At the r2SCAN-D4//ωB97X-D3(BJ) level, MoCl4 + Si2H6 → Mo(SiH3)Cl3 + SiH3Cl (silylation, gas phase) (remark: not checked against measurements) shows an enthalpy of reaction at 298 K of 1.5 kJ mol⁻¹.
At the ωB97X-D3(BJ) level, gaseous ZrCl4(CO) (name: carbonyltetrachlorozirconium) shows a zero-point energy of 0.334 eV, an ω_min (harmonic) of 53 cm⁻¹ and a maximum harmonic vibrational wavenumber of 2299 cm⁻¹.
At the rev-vdW-DF2 level, the reaction CHCHCHCHCCH* → CHCHCHCCH* + CH* on Al-terminated θ-CuAl2(001) (remark: not checked against measurements) shows an energy change of the surface reaction, each species adsorbed on its own of 0.01 eV.
According to r2SCAN on r2SCAN+rVV10 geometries, a surface Zr atom (bonded to 6 O, and to F and C of the adsorbate; 1.2 Å below the adsorbate-free surface's top heavy atom) beside reacted hexafluorobutadiene (split into C4F4 (on O and Zr) and 2 × F (on Zr)) on bare (-111) surface of monoclinic ZrO2 (areal coverage of 0.75 per square nanometer) (remark: other products may be lower) has a ground-state Bader charge of Zr of 2.64 e and a final-state Bader charge of Zr, including the core-hole charge of 2.67 e.
According to PBEsol (partly with r2SCAN force constants) + T-matrix, a Nb substitutional on Zn (Nb_{Zn}) in rhombohedral ZnInGaO4 (indium gallium zinc oxide) [R3m, #160] (ordered host, defect in charge state +3) (remark: not checked against measurements; the defect's scattering is probably a little low; a weak resonance can come from the cell's size; the real, disordered material conducts heat much less well) has a resonant frequency of phonon–defect scattering of 1.9 THz.
According to DFT (r2SCAN), substitutional Al_Hf in a TiN(111)/o-Hf0.5Zr0.5O2/TiN(111) stack (o-phase Hf0.5Zr0.5O2, distance to outer electrode plane 7.7 Å (interface 2), site CN = 7 (O), 6.3×10¹³ cm⁻²) (remark: one site in one model) has an electrons donated by the defect to the electrode (Bader) of 0.00, a Bader charge on Al of 2.59 e and a d(Al–O), shortest bond of the Al atom of 1.85 angstrom.
At the DFT (r2SCAN) level, oxygen vacancy (V_O) close to the interface between amorphous Al2O3 and amorphous In3GaZn2O8 (site with 2 Ga and 1 Zn neighbors in amorphous In3GaZn2O8, 2.3 Å away from interface 1) (remark: one site in one model; one charge is only metastable; includes a wider rearrangement of the stack; not converged with the cell's size; a lower structure may be missing; the same calculation in HSE06 missed its lab check) shows an E(+2/+1) − E_V, with E_V of amorphous In3GaZn2O8 of 2.73 eV.
At the LAK on r2SCAN geometries level, an O atom (bonded to 1 In and 3 Zn; 2.13 Å from the defect) at interstitial H (charge -1; as a hydroxyl; nearest metals Zn at 2.4 Å, In at 2.5 Å, Zn at 2.6 Å, In at 2.6 Å and Zn at 2.8 Å) in amorphous indium-zinc oxide (1:3 In:Zn) (remark: such values missed their lab check; a learned potential made the glass; metals trap two of the electrons, and in HSE06 such forms are almost never as stable as charge +1; includes a lasting rearrangement of the glass) shows an oxygen-17 quadrupolar coupling C_Q of -1.94 MHz.
According to DFT-PBEsol, Pd on Al's site in B2 NiAl [Pm-3m] (remark: not checked against measurements) has a relaxation volume of 2.0 Å³, a biaxial strain coefficient of the formation energy, (001) plane, tensile strain positive of -15 meV/% and a strain derivative of the defect formation energy under uniaxial tension along [100] of -4 meV/%.
At the r2SCAN+rVV10//rev-vdW-DF2 level, orthorhombic PdF4 (palladium tetrafluoride) [Fdd2, #43] (remark: not checked against measurements; counts from a falsely ferromagnetic state of an element) shows a harmonic formation free energy at 200 °C relative to solid Pd and gaseous F2 at 1 bar of -1.059 eV per atom, a harmonic formation free energy at 300 °C relative to solid Pd and gaseous F2 at 1 bar of -0.995 eV per atom and a harmonic formation free energy at 400 °C relative to solid Pd and gaseous F2 at 1 bar of -0.931 eV per atom.
According to r2SCAN-D4//ωB97X-D3(BJ), gaseous SnMe2Et (name: ethyldimethyltin) (remark: not checked against measurements) has a VIE of 7.11 eV, an adiabatic ionization energy of 6.32 eV, a vertical electron affinity of 0.84 eV, an electron affinity E(optimized neutral) − E(optimized anion) of 1.53 eV and a vertical detachment energy (VDE) of the anion of 1.87 eV.
According to DFT (LDA), wurtzite ZnO doped with 25% Cd on the cation sites ((0001)-oriented film at +1% biaxial strain, single Zn36Cd12O48 special quasirandom structure) (remark: not checked against measurements; the gap is narrow, which makes responses unsure) has an open-circuit LA velocity along c, v_L^D of 5.71 km/s.
According to r2SCAN + defect scattering theory, a Zr substitutional on Mo (Zr_{Mo}) in tetragonal MoSi2 (molybdenum disilicide) [I4/mmm, #139] (remark: not checked against measurements; only the initial slope, as a whole at.% may add far less; may not be converged with the cell's size) has an average residual resistivity per at.% over crystal directions, dilute limit of 98.3 μΩ cm per at.%, a specific residual resistivity along the a axis (dilute limit) of 126 μΩ cm per at.% and a Δρ_0,c per at.% in the dilute limit of 42.0 μΩ cm per at.%.
At the HSE06 on r2SCAN geometries level, an In atom (bonded to 5 O; to 6 O without the defect; 3.35 Å from the defect) at interstitial H (charge +1; as a hydroxyl; nearest metals Ga at 2.5 Å, Zn at 2.5 Å, In at 3.0 Å, Ga at 3.4 Å and In at 3.4 Å) in amorphous multicomponent oxide with In, Ga and Zn cations in a mole ratio of 1:4:1 (remark: such values missed their lab check, which had only other elements; a learned potential made the glass) shows a ¹¹⁵In NQCC (C_Q) of 359 MHz.
At the r2SCAN-D4//ωB97X-D3(BJ) level, ZnH(NH2) → Zn(NH2) + H (gas phase) (remark: not checked against measurements) shows a bond dissociation energy at 0 K of 3.40 eV.
According to DFT (r2SCAN), an In atom (bonded to 5 O at 2.12 to 2.28 Å) in amorphous indium-zinc oxide (5:1 In:Zn) (quenched, defect-free, sample ID 1) (remark: such values missed their lab check, which had only other elements; a learned potential made the glass; the sign means little, as η is near 1) has a ¹¹⁵In NQCC (C_Q) of -186 MHz and an EFG tensor asymmetry of 0.94.
At the CCSD(T)//ωB97X-D3(BJ) level, the gas-phase dissociation SnH2Ph → SnH2 + Ph (remark: not checked against measurements) shows a bond dissociation energy at 0 K of 2.19 eV.
At the hybrid DFT (HSE06) level, a Mo substitutional on In (Mo_{In}) in bixbyite indium(III) oxide (In site with O coordination number 6 and average bond distance 2.19 Å, supercell moment 0 μB for charge +3, 1 μB for charge +2) (remark: the host also self-traps holes; such barriers missed their lab check, and real ones can be far lower) shows a classical h⁺ capture barrier (CCD curve crossing, q_initial = +2) of 0.17 eV and a Marcus barrier for hole capture in charge state +2 of 0.14 eV.
At the HSE06 on r2SCAN geometries level, a Zn atom (bonded to 4 O at 1.91 to 2.02 Å) in amorphous indium-zinc oxide (1:1 In:Zn) (quenched, defect-free, sample ID 3) (remark: such values missed their lab check; a learned potential made the glass) shows an electric quadrupole interaction constant C_Q(⁶⁷Zn) of 11.5 MHz.
According to RPBE//rev-vdW-DF2, the reaction Zn(iPr-amd)(C2H5)* → Zn(C2H5)* + iPr-amd* on Cu(111) (iPr-amd: N,N'-diisopropylacetamidinate) (remark: the top lies below the separated reactants or products) has a transition-state energy relative to the gas-phase reactant of 0.78 eV.
At the HSE06-D3(BJ)//r2SCAN+rVV10 level, the reaction N-H* + Ge2H6 → N-GeH3* + GeH4 on amorphous Si2N2O with surface coverages of 1.7 nm⁻² for NH2, 3.4 nm⁻² for OH and 3.4 nm⁻² for NH (surface cell area 1.18 nm²) (remark: not checked against measurements; its edge-sharing tetrahedra may be unusually reactive; one patch of a glass that a learned potential made; the slab has a lower form) shows a reaction energy with the products still adsorbed, referenced to the separated reactants of -0.23 eV, a reaction energy including product desorption, relative to the separated reactants of 0.15 eV and a desorption energy of the gaseous by-product of 0.38 eV.
At the ωB97M-V/SMD//B3LYP-D4 level, the aqueous oxidation of the Si-Si bond of Si(OH)-Si across the dimer of a nine-atom cage cut from Si(100) and capped with H (a cluster model of silicon) by H2O2 (explicit solvation by 3 extra waters, 1 molar etchant, oxidation in more than one elementary step) (remark: this method missed its lab check) shows an overall free-energy barrier ΔG‡ (25 °C, largest climb from the reactants or any earlier minimum) of 92.3 kJ mol⁻¹, a log10 k (Eyring, per bond, k in s⁻¹, 25 °C, 1 M etchant) of -3.4 and a log_10 of the per-bond second-order Eyring rate constant (M⁻¹ s⁻¹) at 25 °C in the dilute limit of -3.4.
At the scalar-relativistic LDA level, a free pair of neutral manganese and cesium atoms (lowest-lying state found, measured from the free-atom dissociation limit) (remark: not checked against measurements) shows a pair potential V(r) at r = 0.7 Å of 649.3 eV, a pair potential V(r) at r = 0.8 Å of 404.0 eV, a pair potential V(r) at r = 0.9 Å of 252.9 eV, a pair potential V(r) at r = 1 Å of 157.5 eV, a pair potential V(r) at r = 1.1 Å of 101.0 eV and a pair potential V(r) at r = 1.2 Å of 67.20 eV.
According to r2SCAN+rVV10, the etch step *AlI + *I → AlI2(g) (the Al is an adatom, and takes I from the terrace) on Al(111) with 0.9 I/nm² on the terrace (1.10 nm² supercell) (remark: not checked against measurements) has a reaction energy with the products still adsorbed of -0.29 eV.
At the HISS level, a missing silicon atom near the interface of pseudomorphic Si0.5Ge0.5 on Si(001) (distance into Si0.5Ge0.5 from interface 1: 3.5 Å, first coordination shell of 2 Ge and 2 Si) (remark: one site in one model; the same calculation in HSE06 missed its lab check) shows a defect transition level (0/-1) above E_V of Si0.5Ge0.5 of 0.51 eV and a defect transition level (-1/-2) above E_V of Si0.5Ge0.5 of 0.79 eV.
According to r2SCAN+rVV10, the band of the umbrella of SiH3 bonded to Si (mixed with the umbrella of SiH3 bonded to Ge; one mode per cell) at the reacting site after the step Si2H6(g) → SiH3* + SiH3* (at the two atoms of one dimer (bare Si and bare Ge)) on Si(001)-(2×1) slab with the remaining surface sites passivated by hydrogen (2.4 nm² surface cell) (remark: not checked against measurements; this method's intensities are noisy on Si and Ge, and weak ones by twofold or more; the product may have lower forms) has an absolute IR intensity A per cell (E-field perpendicular to the surface) of 180 km/mol.
At the r2SCAN+rVV10 level, a C atom (bonded to H, 2 C and Mg, and to Hf of the surface) of intact adsorbed MgCp2 on OH-terminated m-HfO2(-111) (terminal OH: 2.3 nm⁻², bridging OH: 2.3 nm⁻²) (areal coverage of 0.76 per square nanometer) (remark: partly dissociated, with a bond stretched by over 18%) shows a r(C-H) of 1.08 angstrom, a d(C–C) of 1.43 angstrom, a r(C-Mg) of 2.41 angstrom, an adsorbate–surface C–Hf bond length of 2.74 angstrom and a vertical position with respect to the top non-H surface atom prior to adsorption of 0.9 angstrom.
At the r2SCAN with spin–orbit coupling + Boltzmann transport with a constant mean free path level, tetragonal ScAg2 [I4/mmm, #139] (structure optimized with r2SCAN) (remark: the same calculation in r2SCAN missed its lab check; the mean Hall coefficient's sign depends on the scattering that is assumed) shows a weak-field ordinary Hall coefficient at 295 K with the magnetic field along the a axis of -1.56 ×10⁻¹⁰ m³/C, a low-field ordinary R_H (295 K, H ∥ c) of 3.21 ×10⁻¹⁰ m³/C and a 295 K ordinary Hall coeff. (low field, avg. over directions, − for electrons, + for holes) of 0.031 ×10⁻¹⁰ m³/C.
According to HSE06 on r2SCAN geometries, H interstitial at the (111) coherent twin boundary in cubic BP (boron phosphide) [F-43m, #216] (rotational twin, defect charge q = +1) (remark: not checked against measurements) has a minimum segregation energy over sites in the planar fault, for the side of the polar fault on which the defect has the lower energy, negative if bound to the fault of -0.058 eV.
According to PBE0-D3(BJ)//ωB97X-D3(BJ), the gas-phase dissociation In(acac) → In + acac (acac: acetylacetonato) (remark: not checked against measurements) has a bond dissociation energy at 0 K of 3.78 eV.
At the transition-state theory on rev-vdW-DF2//r2SCAN+rVV10 level, tetrakis(ethylmethylamido)hafnium adsorbed on a full inhibitor layer of (dimethylamino)trimethylsilane (bound by SiMe3(NMe2) + H* → SiC3H9* + C2H7N; 2.8 per nm²), less one molecule per cell, on amorphous SiO2 with 4.1×10¹⁴ OH/cm² (surface cell area 1.45 nm²) (remark: not checked against measurements; one patch of a glass that a learned potential made; the slab has a lower form; with estimated vibrations) shows a log10 of the rate coefficient for molecular desorption in s⁻¹ at 150 °C of 12.8.
At the DFT (r2SCAN) level, an In atom (with a share of the trapped electrons; neighbours O at 2.11, 2.18, 2.26 and 2.40 Å; nearest metal In at 3.18 Å; 1.63 Å from the defect) at an O vacancy (charge 0; the missing O was bonded to 2 In and 1 Ga; nearest metals In at 1.6 Å, In at 1.8 Å, In at 2.7 Å, Ga at 2.8 Å and Ga at 3.4 Å) in amorphous multicomponent oxide with In, Ga and Zn cations in a mole ratio of 2:1:1 (remark: such values missed their lab check, which had only other elements; a learned potential made the glass) shows a ¹¹⁵In NQCC (C_Q) of -190 MHz and an EFG tensor asymmetry of 0.28.